Computed values

According to TASK, SrNiAuCd (R3m) has an electronic density of states near the Fermi level (within about 0.2 eV) of 0.369 states/eV per atom and an average electron speed at the Fermi level of 6.129 10⁵ m/s.
According to DFT-PBEsol, ordered Hf2In0.5Ga0.5 (C2/m) has an electronic density of states near the Fermi level (within about 0.2 eV) of 0.601 states/eV per atom.
At the r2SCAN+SOC level, Ti6AuPd (Pm-3) shows an electronic density of states near the Fermi level (within about 0.2 eV) of 1.122 states/eV per atom.
According to DFT (LDA), BaMnP (P4/nmm) has an electronic density of states near the Fermi level (within about 0.2 eV) of 0.837 states/eV per atom, a spin polarization ratio near the Fermi energy of -29.37 % and a max. atomic spin moment m_s of 1.392 μ_B.
According to DFT-r2SCAN, Ru3ZnAl4 (Pmmm) has an electronic density of states near the Fermi level (within about 0.2 eV) of 0.307 states/eV per atom.
At the rev-vdW-DF2 level, CoAuBi3 (P21/m) (-1% (001) biaxial strain) shows an electronic density of states near the Fermi level (within about 0.2 eV) of 0.599 states/eV per atom.
At the r2SCAN+SOC level, Hf2TaSn (Cmcm) shows an electronic density of states near the Fermi level (within about 0.2 eV) of 0.703 states/eV per atom.
At the optB88-vdW level, β-WC (at the lattice parameters of TiC) shows an electronic density of states near the Fermi level (within about 0.2 eV) of 0.525 states/eV per atom.
According to DFT-HSE06, rock-salt ZrC (Fm-3m) (-2% uniaxial strain along [111]) has an electronic density of states near the Fermi level (within about 0.2 eV) of 0.106 states/eV per atom, an E_strained − E_unstrained of 6.937 meV atom⁻¹ and a stress along the uniaxial loading direction (positive for tension) of -8.514 GPa.
At the TM level, W2Al (I4/mcm) shows an electronic density of states near the Fermi level (within about 0.2 eV) of 0.591 states/eV per atom.
According to DFT-PBEsol, NbTiSi2 (Amm2) has an electronic density of states near the Fermi level (within about 0.2 eV) of 0.594 states/eV per atom, an average electron speed at the Fermi level of 3.854 10⁵ m/s, a Voigt–Reuss–Hill shear modulus of 98.70 GPa, a Hill Young's modulus E_H of 249.7 GPa, a ħω_p (directional average) of 4.356 eV and a mean ρ_0 × λ over crystal directions of 11.83 10⁻¹⁶ Ω m².
According to BEEF-vdW, NiCo5 (P2/m) has an electronic density of states near the Fermi level (within about 0.2 eV) of 1.123 states/eV per atom, a spin polarization ratio near the Fermi energy of -75.22 % and a max. atomic spin moment m_s of 1.686 μ_B.
At the DFT (LDA) level, Ta3Nb2CN4 (P-6m2) shows an electronic density of states near the Fermi level (within about 0.2 eV) of 0.307 states/eV per atom.
According to LDA (VWN), PdAu2In (I-4m2) has an electronic density of states near the Fermi level (within about 0.2 eV) of 0.402 states/eV per atom and an average electron speed at the Fermi level of 8.535 10⁵ m/s.
According to r2SCAN+SOC, La2SnSe (P4/mmm) has an electronic density of states near the Fermi level (within about 0.2 eV) of 0.219 states/eV per atom and an average electron speed at the Fermi level of 4.675 10⁵ m/s.
According to r2SCAN+rVV10, CaGa2Si2 (P-3m1) has an electronic density of states near the Fermi level (within about 0.2 eV) of 0.152 states/eV per atom.